First-principles data

According to r²SCAN, FNSr2 (I41/amd) has a mean Bader charge on strontium atoms of 1.46 e, a mean Bader charge on nitrogen atoms of -2.02 e and a mean Bader charge on fluorine atoms of -0.90 e.

According to r²SCAN+rVV10, BaBi2Pd (Cmcm) has a mean Bader charge on barium atoms of 1.28 e, a mean Bader charge on palladium atoms of -0.64 e and a mean Bader charge on bismuth atoms of -0.32 e.

According to r²SCAN, Pd3Zr5 (Pmmm) has a mean Bader charge on zirconium atoms of 0.99 e and a mean Bader charge on palladium atoms of -1.50 e.

According to r²SCAN+rVV10, C13H9N3O2 (P21) has a mean Bader charge on carbon atoms of 0.11 e, a mean Bader charge on hydrogen atoms of 0.09 e, a mean Bader charge on oxygen atoms of -0.48 e and a mean Bader charge on nitrogen atoms of -0.43 e.

At the r²SCAN+rVV10 level, C10H12N4O5S2Zn (C2/c) shows a mean Bader charge on zinc atoms of 1.36 e, a mean Bader charge on carbon atoms of 0.61 e, a mean Bader charge on oxygen atoms of -1.29 e, a mean Bader charge on nitrogen atoms of -1.34 e, a mean Bader charge on hydrogen atoms of 0.32 e and a mean Bader charge on sulfur atoms of 0.24 e.

At the r²SCAN level, HfMn5V4 (P4/mmm) shows a mean Bader charge on hafnium atoms of 0.84 e, a mean Bader charge on vanadium atoms of 0.55 e and a mean Bader charge on manganese atoms of -0.61 e.

At the r²SCAN level, BaPt5Si3 (Cmcm) shows a mean Bader charge on barium atoms of 1.35 e, a mean Bader charge on platinum atoms of -0.94 e and a mean Bader charge on silicon atoms of 1.12 e.

According to r²SCAN, CaYAuIn (P4mm) has a mean Bader charge on calcium atoms of 1.35 e, a mean Bader charge on yttrium atoms of 1.62 e, a mean Bader charge on gold atoms of -1.69 e and a mean Bader charge on indium atoms of -1.29 e.